Calculated properties

PBEsol run on zinc orthosilicate phase II finished: average electron effective mass = 0.33 m₀
GLLB-SC run on ordered Ga0.5Al0.5N in P3m1, (0001) biaxial strain, ε = +3% finished: average electron effective mass = 0.25 m₀
LAK run on lithium metaniobate in C2/m, under uniaxial strain of +1.6% in the [010] direction (remark: doubtful) finished: average electron effective mass = 3.66 m₀
PBE run on GeHfO4 in P21/m finished: average electron effective mass = 0.65 m₀
optB88-vdW run on In2Al2PAs3 in Pm finished: average electron effective mass = 0.08 m₀
LAK run on ordered Si0.5Ge2.5N4 in I-4, (001) biaxial strain, ε = -0.75% finished: average electron effective mass = 0.27 m₀
PBEsol run on Ga2AlPAs2 in C2, +2.25% biaxial (001) strain at constant perpendicular cell length finished: average electron effective mass = 0.06 m₀
PBEsol run on monoclinic HfO2 in P21/c, -1.5% biaxial strain in the (001) plane finished: average electron effective mass = 1.25 m₀